Simulation summary

With PBEsol ΔSCF on r²SCAN+rVV10 geometries, we obtain for a C atom (bonded to 3 H and N; one of 6 alike) of intact adsorbed HfCp(NMe2)3 on clean m-HfO₂(001) (coverage 0.95 per nm²) (remark: not checked against measurements; the surface is metastable, as it has a lower form; partly dissociated, with a bond stretched by over 18%; a bond of the surface opens) a core-level C 1s binding-energy shift (relative to C bonded to 3 H and N in gaseous HfCp(NMe2)3) of -0.19 eV.
With r²SCAN ΔSCF on r²SCAN+rVV10 geometries, we obtain for a C atom (in a molecule with no bond to the surface; bonded to 3 H and Si; one of 2 alike) of intact adsorbed SiMe2(NMe2)2 on hydroxylated α-Al2O3(0001), with 15.3 bridging OH per nm² (coverage 0.73 per nm²) (remark: not checked against measurements) a core-level C 1s binding-energy shift (relative to C bonded to 3 H and Si in gaseous SiMe2(NMe2)2) of -0.65 eV, an initial-state part of the C 1s shift (relative to C bonded to 3 H and Si in gaseous SiMe2(NMe2)2) of 0.13 eV and a final-state (screening) part of the C 1s shift (relative to C bonded to 3 H and Si in gaseous SiMe2(NMe2)2) of -0.78 eV.
With PBEsol ΔSCF on r²SCAN+rVV10 geometries, we obtain for a C atom (in C13H17HfO4; bonded to H, 2 C and Hf; C-C 1.41 to 1.42 Å, C-Hf 2.53 Å; one of 4 alike) of the adsorbed product of the step O-Hf(MeCp)2(OMe)* + O3 → O-Hf(MeCp)(OMe)(MeCpO3)* (earlier: Hf(MeCp)2Me(OMe) binds at O-H and loses Me as CH4) on (101)-oriented α-cristobalite SiO₂ with a single-silanol surface concentration of 4.9 × 10¹⁴ cm⁻² (coverage 0.61 per nm²) (remark: not checked against measurements; the product may have lower forms) a core-level C 1s binding-energy shift (relative to C bonded to H, 2 C and Hf in gaseous Hf(MeCp)2Me(OMe), a mean over 4 such atoms) of 0.48 eV.
Calculations on a C atom (in a molecule with no bond to the surface; bonded to 3 C and Ru; one of 3 alike) of intact adsorbed (2,4-dimethylpentadienyl)(ethylcyclopentadienyl)ruthenium on NH₂/NH-terminated β-Si₃N₄(0001) with 6.0 NH₂ nm⁻² and 6.0 NH nm⁻² (coverage 0.67 per nm²) with HSE06 ΔSCF on r²SCAN+rVV10 geometries (remark: not checked against measurements) yield a core-level C 1s binding-energy shift (relative to C bonded to 3 C and Ru in gaseous Ru(EtCp)(dmpd), a mean over 3 such atoms) of -0.53 eV.
With RPBE ΔSCF on r²SCAN+rVV10 geometries, we obtain for a C atom (in CO; bonded to O, and to Cu of the surface) of the adsorbed product of the step CoCp(CO)2 → Co(C5H5)(CO)* + CO* on pristine copper (110) substrate (coverage 0.93 per nm²) (remark: not checked against measurements; the product may have lower forms) a core-level C 1s binding-energy shift (relative to C bonded to O and Co in gaseous CoCp(CO)2, after adding the adsorbate-free surface's work function) of -2.34 eV.